Simulation summary

- ordered In0.5Al1.5O3 in R3, rhombohedral, Hg_Al (site 2 of 3), 1 in 12: DFT (LDA) total spin moment per cell 1 μB, maximum spin magnetic moment on a single atom 0.153 μB
- InPS4 in C2, monoclinic, As_S (site 1 of 2), under +0.75% of biaxial strain in the (100) plane, 5% As: DFT (LDA) total spin moment per cell 1 μB, maximum spin magnetic moment on a single atom 0.750 μB
- Sb4S4BrI3 in Pm, monoclinic, As_S (site 3 of 4), 1 in 8: DFT-HSE06 (remark: doubtful) total spin moment per cell 0.998 μB
- InAlN2 in I-42d, neutral In vacancy, 32-atom cell: PBE+D3(BJ) total spin moment per cell 1 μB, maximum spin magnetic moment on a single atom 0.262 μB
- MgZn4O5 in Cm, N substituting for O (site 5 of 5), 6.67% N: DFT-PBEsol total spin moment per cell 1 μB, maximum spin magnetic moment on a single atom 0.299 μB
- Hf3SSe5 in P3m1, Br substituting for Se (site 1 of 5), 1 in 20: DFT (LDA) (remark: doubtful) total spin moment per cell 0.002 μB, maximum spin magnetic moment on a single atom 0.001 μB
- ordered Al0.75Ga0.25P in P-43m, cubic, neutral P_i, 32-atom cell: DFT-PBEsol total spin moment per cell 0.917 μB, maximum spin magnetic moment on a single atom 0.107 μB
- GeSi2N4 in Pm, monoclinic, Al_Ge (site 1 of 2), 1 in 4: DFT-r2SCAN (remark: doubtful: the moment doesn't fit the electron count, so bands are partly filled on this k-mesh) total spin moment per cell 0.750 μB, maximum spin magnetic moment on a single atom 0.175 μB
- LaCuOSe in P4/nmm, neutral Cu-on-Se antisite, 32-atom cell: DFT-r2SCAN total spin moment per cell 1 μB, maximum spin magnetic moment on a single atom 0.070 μB
- LiNbO3-type lithium tantalate, neutral V_Ta, 40-atom cell: DFT-PBEsol total spin moment per cell 4.998 μB, maximum spin magnetic moment on a single atom 0.822 μB
- ordered Mg0.5Zn0.5O in R-3m, rhombohedral, neutral V_Zn, 28-atom cell: PW91 total spin moment per cell 1.952 μB, maximum spin magnetic moment on a single atom 0.175 μB
- Na2ScCPO7 in P21/m, monoclinic, Ge_P, 1 in 4: DFT-PBE total spin moment per cell 1 μB, maximum spin magnetic moment on a single atom 0.070 μB